crystal, case, method, remark, result
(101)-oriented α-cristobalite SiO2 with a single-silanol surface concentration of 4.9 × 10¹⁴ cm⁻², "C atom (in C5H5MgO3; bonded to H and 2 C; C-C 1.34 to 1.47 Å) of the adsorbed product of the step O-Mg(C5H5)* + O3 → O-Mg(C5H5O3)* (earlier: MgCp2 binds at O-H and loses Cp as CpH), adsorption density 0.61 nm⁻²", PBEsol ΔSCF on r²SCAN+rVV10 geometries, "its lab check passed, but had no case like this; the product may have lower forms", "core-level C 1s binding energy (from the vacuum level of the adsorbate-free surface, calibrated to one measured line) 289.50 eV"
pristine monoclinic HfO2(001), "C atom (in C6H16NSi; bonded to H, N and 2 C; one of 2 alike) of reacted SiH3(NiPr2) (split into C6H16NSi (on Hf and O) and H (on Hf)), adsorption density 0.95 nm⁻²", HSE06 ΔSCF on r²SCAN+rVV10 geometries, "its lab check passed, but had no case like this; the surface is metastable, as it has a lower form; other products may be lower", "core-level C 1s binding energy (from the vacuum level of the adsorbate-free surface, calibrated to one measured line) 291.32 eV"
"bare Si0.5Ge0.5(100), with buckled dimers (p(2×2))", "C atom (bonded to 3 H and N; one of 6 alike) of intact adsorbed HfCp(NMe2)3, coverage 0.82 per nm²", r²SCAN ΔSCF on r²SCAN+rVV10 geometries, "its lab check passed, but had no case like this; one random arrangement of the alloy; partly dissociated, with a bond stretched by over 18%; at best metastable, as a reacted form is lower", "core-level C 1s binding energy (from the vacuum level of the adsorbate-free surface, calibrated to one measured line) 290.08 eV"
hydroxylated α-Al2O3(0001) termination with 15.3 μ-OH/nm², "C atom (in C10H24N3W; bonded to N and 3 C; one of 2 alike) of the adsorbed product of the step O-H* + W(NtBu)2(NMe2)2 → O-W(NtBu)2(NMe2)* + HNMe2, adsorption density 0.73 nm⁻²", PBEsol ΔSCF on r²SCAN+rVV10 geometries, "its lab check passed, but had no case like this; the product may have lower forms", "core-level C 1s binding energy (from the vacuum level of the adsorbate-free surface, calibrated to one measured line) 289.79 eV"
bare Mo(110), "C atom (bonded to 3 H and N) of intact adsorbed MeNH2, coverage 0.89 per nm²", r²SCAN ΔSCF on r²SCAN+rVV10 geometries, "its lab check passed, but had no case like this", "core-level C 1s binding energy (from the Fermi level, calibrated to one measured line) 285.98 eV"
bare β-Si3N4(10-10), "C atom (bonded to H, 2 C and Ru; one of 10 alike) of intact adsorbed RuCp2, coverage 0.76 per nm²", HSE06 ΔSCF on r²SCAN+rVV10 geometries, "its lab check passed, but had no case like this", "core-level C 1s binding energy (from the vacuum level of the adsorbate-free surface, calibrated to one measured line) 291.63 eV"
hydroxylated anatase TiO2 (001) facet with 4.7 singly coordinated OH groups per nm², "C atom (in C8H20N2Ti; bonded to 2 H, N and C; one of 4 alike) of the adsorbed product of the step O-H* + O-Ti(NEt2)3* → (O)2Ti(NEt2)2* + HNEt2 (earlier: Ti(NEt2)4 binds at O-H and loses NEt2 as HNEt2), adsorption density 0.78 nm⁻²", r²SCAN ΔSCF on r²SCAN+rVV10 geometries, "its lab check passed, but had no case like this; the real surface's full reconstruction is left out; the product may have lower forms", "core-level C 1s binding energy (from the vacuum level of the adsorbate-free surface, calibrated to one measured line) 291.01 eV"